Simulation summary

gas-phase reaction Ru(cymene)(chd) → Ru(chd) + cymene, chd: 1,3-cyclohexadiene, cymene: p-cymene by r²SCAN-D4//PBE0-D3(BJ) (remark: not checked against measurements) → reaction enthalpy at 298 K 318.7 kJ mol⁻¹
the gas-phase ion-pair formation e⁻ + SbH2(SH) → SbH2⁺ + SH⁻ + e⁻ by CCSD(T)//ωB97X-D3(BJ) (remark: not checked against measurements) → 0 K thermochemical threshold energy 8.81 eV
freestanding HfO₂ membrane with (1̄01) faces and 6 cation layers, derived from the monoclinic P21/c polymorph, nothing adsorbed on either face by HSE06 on r²SCAN+rVV10 geometries (remark: not checked against measurements; the k-mesh can miss a band edge) → E_vac − E_VBM averaged over both surfaces 7.49 eV, E_vac − E_CBM averaged over both faces 1.55 eV, calculated Eg (counting any surface states) 5.94 eV
single gas-phase pair of neutral Sr and Tl atoms, unrestricted formalism, lowest electronic state obtained by scalar-relativistic r²SCAN → ⟨S**2⟩ at r = 0.35 Å 0.75, ⟨S**2⟩ at r = 0.4 Å 3.76, ⟨S**2⟩ at r = 0.45 Å 8.76, ⟨S**2⟩ at r = 0.5 Å 8.76, ⟨S**2⟩ at r = 0.6 Å 8.76, ⟨S**2⟩ at r = 0.7 Å 0.78